Computed values

[r²SCAN] Lu15ScV16O64 (space group I-4m2, no. 119): ρ = 6.15 g/cm^3, energy relative to competing phases = 1 meV per atom, cohesive energy = 6.63 eV atom⁻¹
[r2SCAN+rVV10] Sc2Te3 (space group Fddd), no spin: ρ = 5.29 g/cm^3, cohesive energy = 4.63 eV atom⁻¹; vs experiment: Sc2Te3 (hexagonal): density = 5.29 g/cm³ (298 K); Sc2Te3 (phase not stated): cohesive energy = 4.38 eV per atom (heats of formation)
[r2SCAN+rVV10] Sb2Se2S (space group Pnma): ρ = 5.47 g/cm^3, energy relative to competing phases = 5 meV per atom, cohesive energy = 3.11 eV atom⁻¹
[r²SCAN] Ba3ZrIr2O9 (space group P63/mmc, no. 194): ρ = 8.19 g/cm^3, energy relative to competing phases = -33 meV per atom, cohesive energy = 5.89 eV atom⁻¹, Fermi-level density of states = 0.05 per eV per atom
[r²SCAN] Cu2ZnSnSe2S2 (space group Fmm2, no. 42): ρ = 5.17 g/cm^3, energy relative to competing phases = 21 meV per atom, cohesive energy = 3.45 eV atom⁻¹
[r²SCAN] BaYCuSe3 (space group Cmcm): ρ = 5.62 g/cm^3, energy relative to competing phases = -60 meV per atom, cohesive energy = 4.79 eV atom⁻¹
[r²SCAN] Sc3SnB (space group Pm-3m, no. 221): ρ = 4.37 g/cm^3, energy relative to competing phases = -11 meV per atom, cohesive energy = 4.99 eV atom⁻¹, Fermi-level density of states = 0.24 per eV per atom
[r²SCAN] CaZr2O5 (space group Cmcm): ρ = 4.26 g/cm^3, energy relative to competing phases = 36 meV per atom, cohesive energy = 7.06 eV atom⁻¹
[r²SCAN] fluorite-type ScH2: ρ = 2.89 g/cm^3, cohesive energy = 3.65 eV atom⁻¹, Fermi-level density of states = 0.224 per eV per atom; vs experiment: density = 2.851 g/cm³ (X-ray)
[r²SCAN] Sr2Rh2Cu (space group Immm, no. 71): ρ = 6.66 g/cm^3, energy relative to competing phases = 20 meV per atom, cohesive energy = 3.89 eV atom⁻¹, Fermi-level density of states = 0.43 per eV per atom
[r2SCAN+rVV10] ordered CdGe0.5Si0.5As2 (space group I-4, no. 82): ρ = 5.34 g/cm^3, energy relative to competing phases = 0 meV per atom, cohesive energy = 3.13 eV atom⁻¹
[r²SCAN] InWO4 (space group P2/c): ρ = 7.36 g/cm^3, energy relative to competing phases = 38 meV per atom, cohesive energy = 5.67 eV atom⁻¹
[r²SCAN] Sc5HfRh6 (space group Cmmm, no. 65): ρ = 8.46 g/cm^3, energy relative to competing phases = 0 meV per atom, cohesive energy = 5.98 eV atom⁻¹, Fermi-level density of states = 0.49 per eV per atom
[r²SCAN] ZrNi4Ag (space group F-43m, no. 216): ρ = 9.24 g/cm^3, cohesive energy = 4.85 eV atom⁻¹, Fermi-level density of states = 0.611 per eV per atom
[r²SCAN] Ca2MnGaO5 (space group Ima2, no. 46): ρ = 4.31 g/cm^3, energy relative to competing phases = -8 meV per atom, cohesive energy = 5.37 eV atom⁻¹, Fermi-level density of states = 0.07 per eV per atom
[r²SCAN] tetragonal SrHfO3 (space group I4/mcm): ρ = 7.63 g/cm^3, energy relative to competing phases = 7 meV per atom, cohesive energy = 6.98 eV atom⁻¹; vs experiment: SrHfO3 (orthorhombic perovskite, Pnma): density = 7.6 g/cm³